r2SCAN run on AlN (aluminum nitride), pair made of an aluminum vacancy and aluminum-site boron, most favourable atomic arrangement for each defect charge (remark: not checked against measurements) finished: lowest principal value of the elastic dipole tensor for q = -2, E_F = E_VBM (positive = expansive) = -20.3 eV, middle of the three eigenvalues of the elastic dipole P, charge state q = -2, Fermi level pinned at the VBM, P > 0 for expansion = -0.4 eV, largest principal elastic dipole component, q = -2, Fermi level referenced to and set at the VBM (positive sign for lattice dilation) = 4.3 eV